Computed values

## rhombohedral Cd4HgSTe4 in R3m, #160, +0.8% biaxial strain in the (0001) plane
r²SCAN results
strain normal to the (0001) plane: -0.652 %

## rhombohedral Hg3Mg2Se3Te2 in R3m, #160, +1.5% biaxial strain in the (0001) plane
r²SCAN results
strain normal to the (0001) plane: -1.250 %

## MoTe2 in P-6m2, +3% biaxial strain in the (0001) plane
r²SCAN+rVV10 results
strain normal to the (0001) plane: -1.009 %

## trigonal PdIrBaO6 in P312, #149, -2.4% biaxial strain in the (0001) plane
r²SCAN results
strain normal to the (0001) plane: 2.715 %

## In2PAs in P3m1, -1.2% biaxial strain in the (0001) plane
r²SCAN results
strain normal to the (0001) plane: 0.650 %

## rhombohedral MoSTe in R3m, #160, -1% biaxial strain in the (0001) plane
r²SCAN+D3(BJ) results
strain normal to the (0001) plane: 0.591 %

## rhombohedral HfPbO3 in R3m, #160, -1.5% biaxial strain in the (0001) plane
HSE results
strain normal to the (0001) plane: 1.249 %

## trigonal SnNbS2Se2 in P-3m1, #164, -1.2% biaxial strain in the (0001) plane
r²SCAN+D3(BJ) results
strain normal to the (0001) plane: 0.817 %

## rhombohedral GaBP2 in R3m, #160, +3% biaxial strain in the (0001) plane
r²SCAN results
strain normal to the (0001) plane: -0.946 %

## rhombohedral B2NP in R3m, #160, +1.5% biaxial strain in the (0001) plane
r²SCAN results
strain normal to the (0001) plane: -0.333 %

## SnPbGe2Te6 in P312, -1% biaxial strain in the (0001) plane
r²SCAN+rVV10 results
strain normal to the (0001) plane: 0.359 %

## trigonal Sn2S3Te in P-3m1, #164, +0.5% biaxial strain in the (0001) plane
r²SCAN+D3(BJ) results
strain normal to the (0001) plane: -0.469 %

## wurtzite InSb in P63mc, -4.5% biaxial strain in the (0001) plane
r²SCAN results
strain normal to the (0001) plane: 2.514 %

## trigonal YLa2O3 in P-3m1, #164, +1.2% biaxial strain in the (0001) plane
r²SCAN results
strain normal to the (0001) plane: -1.388 %

## Ti2SSeTe2 in P3m1, -1.2% biaxial strain in the (0001) plane
r²SCAN+rVV10 results
strain normal to the (0001) plane: 0.639 %

## rhombohedral Al2Ga3P2Sb3 in R3m, #160, +0.5% biaxial strain in the (0001) plane
HSE results
strain normal to the (0001) plane: -0.225 %

## rhombohedral Cd3Hg2S4Se in R3m, #160, +3% biaxial strain in the (0001) plane
r²SCAN results
strain normal to the (0001) plane: -2.835 %

## rhombohedral Mo2SSe2Te in R3m, #160, +2.4% biaxial strain in the (0001) plane
r²SCAN+D3(BJ) results
strain normal to the (0001) plane: -1.420 %

## TiSnS4 in P3m1, -3% biaxial strain in the (0001) plane
r²SCAN+D3(BJ) results
strain normal to the (0001) plane: 1.625 %

## rhombohedral Hg4MgS4Se in R3m, #160, +0.8% biaxial strain in the (0001) plane
r²SCAN results
strain normal to the (0001) plane: -0.753 %

## trigonal GaBNSb in P3m1, #156, +2.4% biaxial strain in the (0001) plane
r²SCAN results
strain normal to the (0001) plane: -0.529 %

## hexagonal PtO2 in P63mc, #186, -2% biaxial strain in the (0001) plane
r²SCAN+D3(BJ) results
strain normal to the (0001) plane: 2.575 %

## trigonal AlGaAs2 in P3m1, #156, +1.5% biaxial strain in the (0001) plane
r²SCAN results
strain normal to the (0001) plane: -0.557 %

## 33R-SiC, +1.5% biaxial strain in the (0001) plane
r²SCAN results
strain normal to the (0001) plane: -0.259 %